When a surface Si atom (bonded to 2 Si, and to O and Cl of the adsorbate; 0.6 Å above the adsorbate-free surface's top heavy atom) beside reacted SOCl2 (split into ClOS (on Si) and Cl (on Si)) on Si(111), with one H on each top Si atom (coverage 0.87 per nm²) is calculated with r²SCAN+rVV10 (remark: other products may be lower), the silicon–silicon bond length is 2.37 Å, the Si(surface)-O(adsorbate) bond distance is 1.69 Å and the Si(surface)-Cl(adsorbate) bond distance is 2.10 Å.